DFT results

ZrHf₄N₅ (Immm, orthorhombic) / DFT-PBE / mean density of states in a window of roughly ±0.2 eV centred on EF 0.300 states/eV per atom
C15 Al₂Lu, +0.75% biaxial strain in the (001) plane / DFT-PBE / mean density of states in a window of roughly ±0.2 eV centred on EF 0.592 states/eV per atom / strain-induced change in total energy 1.345 meV atom⁻¹ / mean biaxial stress (tension positive) 1.442 GPa
WTaSe₂Te₂ (P6̄m2, hexagonal), -3% uniaxial strain along [1-100] / DFT-PBE / mean density of states in a window of roughly ±0.2 eV centred on EF 0.538 states/eV per atom
NiPt₂CoGe₄ (Pm, monoclinic), +1.6% uniaxial strain along [100] / DFT-r2SCAN / mean density of states in a window of roughly ±0.2 eV centred on EF 0.338 states/eV per atom / strain-induced change in total energy 1.675 meV atom⁻¹ / uniaxial tensile stress (negative in compression) 2.215 GPa
cubic perovskite lanthanum iron oxide, at 7.5 GPa / PW91 / mean density of states in a window of roughly ±0.2 eV centred on EF 0.501 states/eV per atom / spin polarisation in the vicinity of the Fermi level -65.33 %
SnNiRhMn (F4̄3m, cubic) / DFT-PBEsol / mean density of states in a window of roughly ±0.2 eV centred on EF 0.737 states/eV per atom / ⟨vF⟩ 4.068 10⁵ m/s / spin polarisation in the vicinity of the Fermi level -31.37 % / maximum spin magnetic moment on a single atom 3.585 μ_B
AuHf₂ (I4/mmm, tetragonal), -1.5% biaxial strain in the (001) plane / DFT-PBE / mean density of states in a window of roughly ±0.2 eV centred on EF 0.367 states/eV per atom / ⟨vF⟩ 5.055 10⁵ m/s / strain-induced change in total energy 4.452 meV atom⁻¹ / mean biaxial stress (tension positive) -2.354 GPa
Cu3In (P-3m1), at 2 GPa / WC (remark: doubtful) / mean density of states in a window of roughly ±0.2 eV centred on EF 0.298 states/eV per atom
GaIn₃N₃Sb (Pmm2, orthorhombic) / SCAN / mean density of states in a window of roughly ±0.2 eV centred on EF 0.126 states/eV per atom
Fe6CoPt (P4/mmm) / DFT-r2SCAN / mean density of states in a window of roughly ±0.2 eV centred on EF 0.406 states/eV per atom / spin polarisation in the vicinity of the Fermi level -37.39 % / maximum spin magnetic moment on a single atom 2.936 μ_B
NbN (niobium(III) nitride) (Fm3̄m, cubic), on the lattice of ZrN / DFT-PBE / mean density of states in a window of roughly ±0.2 eV centred on EF 0.530 states/eV per atom / ⟨vF⟩ 7.567 10⁵ m/s
Heusler LiAg2In (Fm-3m) / optB88-vdW / mean density of states in a window of roughly ±0.2 eV centred on EF 0.284 states/eV per atom / ⟨vF⟩ 12.18 10⁵ m/s / G_VRH 15.75 GPa / VRH Young's modulus 43.60 GPa / elastic constant C11 68.48 GPa / elastic constant C12 59.98 GPa